crystal & system & method & remark & result \\
\hline
amorphous Ga2O3 & O atom (bonded to 3 Ga; 2.65 Å from the defect) at interstitial H (charge -1; as H on metal; nearest metals Ga at 1.6 Å, Ga at 2.5 Å, Ga at 2.6 Å, Ga at 2.8 Å and Ga at 3.7 Å) & DFT-r2SCAN & such values missed their lab check; a learned potential made the glass; usually not the lowest form at this charge; includes a lasting rearrangement of the glass & ¹⁷O quadrupolar coupling constant C_Q 6.20 MHz; EFG asymmetry parameter η 0.48 \\
c-diindium trioxide & tin–oxygen defect pair (Sn_In–Oᵢ), charge +1, on the In site with 6 O at 2.13 to 2.23 Å, atom: O with 1 O at 1.49 Å, 1 Sn at 2.02 Å and 1 In at 2.22 Å, part of the defect & PBEsol ΔSCF on r²SCAN geometries & such values missed their lab check & EB(O 1s) − EB(O 1s, perfect crystal) 2.31 eV \\
an N dangling bond (backed by two Si) near the interface of Si2N2O on Si(001) & 0.9 Å into the amorphous Si2N2O from interface 1, total charge +1, reaction: among the atoms of N-H + H on an anion, a step that breaks Si-H, Si-Si, Si-H and N-H and forms Si-Si, Si-N and H-H & HISS + transition-state theory with a kT/h prefactor & one path at one site in one model; a more direct path may be much lower; an end point may not be fully relaxed; more than one step, with one saddle converged; not checked against measurements & log10 of the ZPE-corrected reverse rate constant in s⁻¹ at 125 °C 0.5; log10 of the ZPE-corrected reverse rate constant in s⁻¹ at 400 °C 5.8 \\
clean Mo(110) surface & reaction HfCl4 → HfCl3* + Cl* at a full inhibitor layer of (dimethylamino)trimethylsilane (bound by SiMe3(NMe2) → SiC5H14N* + ½ H2; 2.0 per nm²), less one molecule per cell,, 1.54 nm² supercell, gas pressure 10 Pa & transition-state theory on r²SCAN+rVV10 & not checked against measurements; with estimated vibrations & Arrhenius parameter Ea for the rate constant from the adsorbed state at 250 °C 0.16 eV; log10(A / s⁻¹) for the reaction from the adsorbed state at 250 °C 13.1; log10[k(250 °C)/s⁻¹] for the adsorbed precursor state reacting 11.6; log10 of the backward rate constant (s⁻¹) at 250 °C 11.7; log10 of forward reaction events per site per second at 250 °C, disregarding the reverse reaction 4.1 \\
Cu₂O(100) with 5.6 bridging OH per 100 Å² (model for the native oxide on copper) & reaction Ru(PhEt)(Et-chd) → C16H21Ru* + H* (by C-H scission; Ru(PhEt)(Et-chd) = (1-ethyl-1,4-cyclohexadiene)(ethylbenzene)ruthenium), 1.43 nm² supercell, gas pressure 10 Pa & transition-state theory on optB88-vdW//r²SCAN+rVV10 & r2SCAN+rVV10 missed its lab check on sticking probabilities; a by-product's leaving isn't counted; a lower path may exist; crowded by its periodic images; the product can fall back, so it assumes a further step that takes 1 s; with estimated vibrations & log10(net TOF / s⁻¹) at 150 °C, without competing reactions -18.8; log10(net TOF / s⁻¹) at 250 °C, without competing reactions -18.2; log10(net TOF / s⁻¹) at 350 °C, without competing reactions -17.9; log10(net TOF / s⁻¹) at 450 °C, without competing reactions -17.6 \\
α-cristobalite SiO2(101) with 4.9 F per nm² & ligand transfer F* + BCl3 → Cl* + BFCl2, which hands Cl to a top Si atom (originally bonded to 3 O and 1 F), 1.63 nm² cell & ωB97M-V//r²SCAN+rVV10 & not checked against measurements & E_ads before reaction (negative = bound) -0.35 eV; reaction energy from the separated reactants to the separated products -0.11 eV; ΔE from separated reactants to adsorbed products, prior to desorption -0.45 eV; energy change on desorption of the gaseous product 0.34 eV \\
zinc-blende-type AlN alloyed with Mg and Sn at cation fractions of 12.5% and 12.5%, respectively & relaxed lattice parameters and positions (zero stress), one Al₃₆Mg₆Sn₆N₄₈ SQS, no configurational averaging & r²SCAN+rVV10 & - & V/N_cation 22.35 Å3 \\
Rh(Me-amd)(CO) adsorbed on Rh(111) & Me-amd: N,N'-dimethylacetamidinate & rev-vdW-DF2 & - & total net Bader charge summed over the adsorbate atoms -0.31 e; adsorption-induced work function shift Δφ for a surface area of 1.01 nm² per adsorbate -1.34 eV; ω_max of the adsorbate (harmonic) 3064 1/cm \\
the gas-phase reaction ZnH(OSiMe3) → Zn + SiMe3(OH) & - & transition-state theory on CCSD(T)//PBE0-D3(BJ) & not checked against measurements & base-10 logarithm of the high-pressure limiting rate constant (in s⁻¹) at 200 °C -17.1; base-10 logarithm of the high-pressure limiting rate constant (in s⁻¹) at 300 °C -11.7; base-10 logarithm of the high-pressure limiting rate constant (in s⁻¹) at 400 °C -8.0 \\
gaseous benzotriazole & N atom (bonded to N and C), isolated molecule & r²SCAN ΔSCF on r²SCAN+rVV10 geometries & - & N 1s binding energy (referenced to the vacuum level, calibrated to one measured line) 405.18 eV; nitrogen 1s core-electron binding energy shift (ΔCEBE) from N bonded to 3 H in gaseous NH₃ -0.34 eV; N 1s BE shift, initial-state part (reference: N bonded to 3 H in gas-phase NH₃) 1.36 eV; final-state term of ΔBE(N 1s) vs. gas-phase NH₃ (reference N bonded to 3 H) -1.70 eV \\
gaseous YCl3(CO)⁺ & doublet, cation of: carbonyltrichloroyttrium & ωB97X-D3(BJ) & - & ZPVE 0.274 eV; ω_min (harmonic) 14 1/cm; highest harmonic frequency ω_max 2355 1/cm \\
gaseous PBr3 & name: phosphorus tribromide & r²SCAN-D4//ωB97X-D3(BJ) & this method's mean absolute error is over its lab check's limit & vertical IE 9.59 eV \\